[binary-encounter-Bethe (BEB) theory on Hartree-Fock orbitals with an ωB97M-V threshold] gaseous V(NEtMe)3, name: tris(ethylmethylamido)vanadium (remark: not checked against measurements; its ionization threshold is unsure; Hartree-Fock's electronic state may differ from DFT's): total electron-impact ionization cross section at 50 eV = 32.0 Å², total electron-impact ionization cross section at 70 eV = 34.2 Å², total electron-impact ionization cross section at 100 eV = 33.6 Å², total electron-impact ionization cross section at 200 eV = 27.0 Å², total electron-impact ionization cross section at 500 eV = 16.0 Å², total electron-impact ionization cross section at 1000 eV = 9.75 Å²
[optB88-vdW on rev-vdW-DF2 geometries] clean (111) facet of Cu2O, ordered monolayer of the alcohol C8H18O (R-OH → RO* + H*, R = octyl, H* on a surface anion), coverage 4.84 molecules nm⁻², 3 per surface cell (remark: this kind of calculation missed its lab check; such changes were mostly too negative; a non-stoichiometric surface may be more stable; not every molecule is bonded to the surface; protons moved, so the layer isn't quite the equation's product; includes a rearrangement of the surface): change in work function on coating (the step in the vacuum level, with no band bending) = -1.77 eV
[r2SCAN ΔSCF on r2SCAN+rVV10 geometries] (0001) face of low quartz (α-SiO2), terminated by geminal silanols at 9.7 per nm², C atom (in C12H33N4Zr; bonded to 3 H and N; one of 4 alike) of reacted Zr(NEtMe)4 (turned into C12H33N4Zr (with H from the slab, on O)), coverage 0.70 × 10¹⁴ cm⁻² (remark: not checked against measurements; other products may be lower): core-level C 1s binding-energy shift (relative to C bonded to 3 H and N in gaseous Zr(NEtMe)4) = -0.04 eV, initial-state part of the C 1s shift (relative to C bonded to 3 H and N in gaseous Zr(NEtMe)4) = 0.54 eV, final-state (screening) part of the C 1s shift (relative to C bonded to 3 H and N in gaseous Zr(NEtMe)4) = -0.58 eV
[optB88-vdW//rev-vdW-DF2] adsorbed SiCl + adsorbed H → adsorbed HCl + adsorbed Si over Co(0001) (remark: not checked against measurements): reaction energy (each species adsorbed separately) = 1.69 eV